Simulation summary

In experiments on TlCl (Pm-3m), the electronic permittivity is 5.1 (CsCl type, infrared reflectivity oscillator fit). At the PBE0 level, CsCl-type thallium(I) chloride shows a high-frequency dielectric constant of 4.57.

When SrCl2 (Fm-3m) is measured, the electronic permittivity is 2.72 (fluorite). According to r2SCAN, fluorite-type SrCl2 (Fm-3m) (on the r2SCAN+rVV10 structure) has a high-frequency dielectric constant of 2.79.

At the r2SCAN level, monoclinic Bi4O3(BO3)2 (No. 14) (using r2SCAN+D4 cell and atomic positions) shows a high-frequency dielectric constant of 5.04.

According to BLYP, orthorhombic BaDy2CuO5 (No. 62) has a high-frequency dielectric constant of 6.25.